First-principles data

Within PBE, Zn2AuPt [P4/mmm] is found to have a total magnetic moment per atom of 0.00 μB/atom.
UNa3F8 [I4/mmm] was studied in r²SCAN (remark: the magnetic order is undecided), where its total magnetic moment per atom equals 0.08 μB/atom.
NaSbSe2 [P41212] was studied in r²SCAN+rVV10, where its total magnetic moment per atom equals 0.00 μB/atom.
BeCO3 [P42/mnm] was studied in r²SCAN, where its total magnetic moment per atom equals 0.00 μB/atom.